When the removal of one surface atom as MgF2(g) on fluorinated (111) face of MgO with 13.1 bridging fluorine atoms per square nanometer, after exchange of 2.2 oxygen atoms per square nanometer for 2 F each (0.92 nm^2 surface supercell) is calculated with rev-vdW-DF2//r2SCAN+rVV10 (remark: not checked against measurements; a rebuilt layer, which a real surface needn't reach; an upper bound), the removal energy (at the easiest site found, with any ligands taken from the surface) is 3.20 eV. We ran rev-vdW-DF2//r2SCAN+rVV10 on the removal of one surface atom as Ni(g) on otherwise bare NiSi(010) slab (Pnma, with b the smallest lattice parameter) carrying 10.6 Br adatoms per nm² (1.13 nm^2 surface supercell) (remark: not checked against measurements; a rebuilt layer, which a real surface needn't reach; an upper bound; the starting surface has a lower form) and found that its removal energy (at the easiest site found, with any ligands taken from the surface) is 5.56 eV. We ran r2SCAN+rVV10 on the removal of one surface atom as SiCl2(g) on one-OH-one-H-per-dimer Si(100)-(2×1) with all OH on the same side of the row, after 2.5 nm⁻² of the OH is displaced by Cl (1.18 nm^2 surface supercell) (remark: not checked against measurements; an upper bound) and found that its removal energy (at the easiest site found, with any ligands taken from the surface) is 5.69 eV. We ran r2SCAN+rVV10 on the removal of one surface atom as AuBr2(g) on Br-covered Au(100) at a coverage of 8.9 Br atoms/nm², starting from the clean surface (1.34 nm^2 surface supercell) (remark: not checked against measurements; a rebuilt layer, which a real surface needn't reach; an upper bound) and found that its removal energy (at the easiest site found, with any ligands taken from the surface) is 1.97 eV. When the removal of one surface atom as AlBr(g) on Br-covered Al(111) at a coverage of 4.8 Br atoms/nm², starting from the clean surface (0.83 nm^2 surface supercell) is calculated with RPBE//r2SCAN+rVV10 (remark: not checked against measurements; a rebuilt layer, which a real surface needn't reach; an upper bound), the removal energy (at the easiest site found, with any ligands taken from the surface) is 1.53 eV. We ran rev-vdW-DF2//r2SCAN+rVV10 on the removal of one surface atom as CuI(g) on I-covered Cu(110) at a coverage of 2.8 I atoms/nm², starting from the clean surface (0.72 nm^2 surface supercell) (remark: not checked against measurements; an upper bound) and found that its removal energy (at the easiest site found, with any ligands taken from the surface) is 3.96 eV. We ran RPBE//r2SCAN+rVV10 on the removal of one surface atom as SiF4(g) on initially bare, fully dehydroxylated (siloxane-bridged) α-quartz SiO$_2$(0001) after loss of 7.0 O/nm² and uptake of 2 F per O lost (1.44 nm^2 surface supercell) (remark: not checked against measurements; a rebuilt layer, which a real surface needn't reach; an upper bound) and found that its removal energy (at the easiest site found, with any ligands taken from the surface) is 0.67 eV. When the removal of one surface atom as H2O(g) on initially bare monoclinic ZrO2(-111), after adsorbing 3.0 HF per nm² (1.33 nm² cell) is calculated with r2SCAN+rVV10 (remark: not checked against measurements; a rebuilt layer, which a real surface needn't reach; an upper bound), the removal energy (at the easiest site found, with any ligands taken from the surface) is 1.27 eV.